{"formula": "trigonal Ga2 Gd1 Sr1 Zn2", "sg": "P-3m1, #164", "xc": "r2SCAN meta-GGA", "formation energy [eV/atom]": -0.5}
{"formula": "tetragonal ordered Hf0.5Zr0.5IrAs", "sg": "P-4m2, #115", "xc": "r2SCAN+rVV10", "formation energy [eV/atom]": -1.0}
{"formula": "hexagonal Mo1 Pt6 Ta1", "sg": "P-6m2, #187", "xc": "AM05", "remark": "doubtful: it includes the strain energy of another functional's geometry", "formation energy [eV/atom]": -0.5}
{"formula": "cubic Cu1 Rh1 Si1 Zn1", "sg": "F-43m, #216", "xc": "DFT-LDA", "remark": "doubtful: it includes the strain energy of another functional's geometry", "formation energy [eV/atom]": -0.2}
{"formula": "hexagonal Ac1 H1 Na1 Sb1", "sg": "P-6m2, #187", "xc": "HSE06 hybrid DFT", "formation energy [eV/atom]": -0.8}
{"formula": "Ag2SnCdCl6", "sg": "R3", "xc": "MS1", "formation energy [eV/atom]": -0.8}
{"formula": "rhombohedral In1 S1 Sc2", "sg": "R3m, #160", "xc": "DFT (PBEsol)", "formation energy [eV/atom]": -1.2}
{"formula": "cubic Hg1 W3", "sg": "Pm-3n, #223", "xc": "DFT (PBEsol)", "formation energy [eV/atom]": 0.5}
{"formula": "tetragonal Al1 Nb1 Pt2", "sg": "P4/mmm, #123", "xc": "DFT-LDA", "formation energy [eV/atom]": -0.9}
{"formula": "trigonal Hf2 Re1 S3 Te3", "sg": "P3m1, #156", "xc": "r2SCAN+rVV10", "formation energy [eV/atom]": -0.9}
{"formula": "tetragonal ordered PtIn0.5Ga0.5", "sg": "P4/mmm, #123", "xc": "r2SCAN+SOC", "formation energy [eV/atom]": -0.5}
{"formula": "orthorhombic Al3 Cd1 La6 Zn2", "sg": "Cmmm, #65", "xc": "DFT (PBEsol)", "formation energy [eV/atom]": -0.3}